Simulation summary

Sn$_5$C$_3$ (P$\bar{4}$3m, cubic) / r2SCAN / lowest ω$_{opt}$(Γ) (< 0 if imaginary): 75.73 cm⁻¹
Hf2N2O (C2/m) / MACE-MPA-0 (machine-learned potential) / average volume per atom: 12.0 Å³/atom
Mn7OsRu8Sn8 (I4/mmm) / PBE / heat of formation: 0.12 eV/atom
InBP$_2$ (R3m, rhombohedral) / PBE / average volume per atom: 18.5 Å³/atom
FeLaBa$_2$O$_6$ (Fm$\bar{3}$m, cubic) / PBEsol+U / total magnetic moment per atom: 0.30 μB/atom
Zn$_5$MgO$_6$ (P3m1, trigonal), +1% biaxial strain in the (0001) plane / PBEsol (remark: doubtful: the differences between the cells may be largely numerical noise or rounding) / electron band mass: 0.17 m_e
Co3PtSi4 (R3), -1% uniaxial strain along [0001] / GFN1-xTB (tight binding) / average volume per atom: 12.5 Å³/atom
CSi$_{11}$ (P3m1, trigonal) / SevenNet-l3i5 (machine-learned potential) / compression modulus: 94 GPa
SnScSbTe$_4$, nanosheet / HSE06 / calculated direct band gap: 0.730 eV
AlRuCo (F$\bar{4}$3m, cubic) / PBEsol / average volume per atom: 15.1 Å³/atom
bismuth manganite (R3m, rhombohedral), -3% biaxial strain in the (11-20) plane, other dimensions held / PBE (remark: doubtful) / mean density of states in a window of roughly ±0.2 eV centred on E$_F$: 0.138 states/eV per atom / spin polarization ratio near the Fermi energy: 80.72 %
A15 vanadium-gallium (Pm$\bar{3}$n, cubic), +3.6% shear strain between [001] and [110] / PBE / average nearest-neighbor distance ⟨d$_{NN}$⟩: 2.464 Å / shortest V–neighbor distance in the first coordination shell: 2.394 Å / maximum distance from V to its first-shell neighbors: 3.043 Å